Calculated properties

We ran r²SCAN+rVV10 shifted to the HSE06 gap on Rb2Na2SeS (P4mm, tetragonal) and found that its refractive index at 589 nm (E ⊥ c) is 1.96 and its index of refraction along c at a wavelength of 589 nm is 1.99.
When CaZn3Ga2 (C2/m, monoclinic) is calculated with r2SCAN, the imaginary part of the dielectric constant due to interband transitions at 0.5 eV is 62, the imaginary part of the dielectric constant due to interband transitions at 0.75 eV is 41, the imaginary part of the dielectric constant due to interband transitions at 1 eV is 36, the imaginary part of the dielectric constant due to interband transitions at 1.25 eV is 35, the imaginary part of the dielectric constant due to interband transitions at 1.5 eV is 27 and the imaginary part of the dielectric constant due to interband transitions at 2 eV is 23.